DFT results

We ran r2SCAN on r2SCAN+rVV10 geometries on reacted acetylacetone (enol) (split into C5H7O2 (on Si) and H (on N)) on clean (10-10) surface of β-Si3N4 (surface coverage 0.76 nm⁻²) (remark: other products may be lower) and found that its ΔVL on adsorption with respect to the adsorbate-free substrate is -1.55 eV.
We ran r2SCAN on r2SCAN+rVV10 geometries on intact adsorbed Zr(NEtMe)4 on α-cristobalite SiO2(101) slab with single (Q3) silanols at a coverage of 4.9 nm⁻² (surface coverage 0.61 nm⁻²) (remark: at best metastable, as a reacted form is lower) and found that its ΔVL on adsorption with respect to the adsorbate-free substrate is -0.58 eV.
We ran r2SCAN on r2SCAN+rVV10 geometries on intact adsorbed MoO2Cl2 on hydroxylated anatase TiO2(001) surface (4.7 terminal OH/nm²) (surface coverage 0.78 nm⁻²) (remark: the real surface's full reconstruction is left out) and found that its ΔVL on adsorption with respect to the adsorbate-free substrate is -0.04 eV.
We ran r2SCAN on r2SCAN+rVV10 geometries on intact adsorbed Al(NMe2)3 on Si(100)-(2×1) slab with one OH at the same end of every dimer in a row and one H at the opposite end (surface coverage 0.85 nm⁻²) (remark: the surface is metastable, as it has a lower form; at best metastable, as a reacted form is lower) and found that its ΔVL on adsorption with respect to the adsorbate-free substrate is 0.30 eV.
We ran r2SCAN on r2SCAN+rVV10 geometries on the adsorbed product of the step O-H* + AlMe2Cl → O-AlMeCl* + CH4 on hydroxylated monoclinic ZrO2(001) surface (7.5 bridging OH/nm²) (surface coverage 0.93 nm⁻²) (remark: the product may have lower forms) and found that its ΔVL on adsorption with respect to the adsorbate-free substrate is 0.44 eV.
We ran r2SCAN on r2SCAN+rVV10 geometries on intact adsorbed MeOH on chlorinated (-111) surface of monoclinic HfO2 carrying 2.3 terminal (singly bonded) and 6.9 bridging Cl per nm² (surface coverage 0.76 nm⁻²) and found that its ΔVL on adsorption with respect to the adsorbate-free substrate is -0.52 eV.
When reacted HCl (split into Cl (on La) and H (on O)) on hydroxyl-terminated hexagonal La2O3(0001) with a surface OH density of 10.0 nm⁻² (surface coverage 0.83 nm⁻²) is calculated with r2SCAN on r2SCAN+rVV10 geometries (remark: one of several forms of this termination; the surface is metastable, as it has a lower form; other products may be lower), the ΔVL on adsorption with respect to the adsorbate-free substrate is 0.77 eV.